Simulation summary

Calculations on W substituting for Hf adjacent to an O vacancy defect in monoclinic HfO2 (O site type: 4 × Hf at mean 2.20 Å, spin polarization 1 μB at q = +1 and 2 μB at q = 0) with HISS (remark: the host also self-traps holes; such values missed their lab check) yield a vertical emission energy if radiative (hole capture at charge 0) of 3.35 eV and a vertical photoionization energy (hole release from charge +1) of 5.15 eV.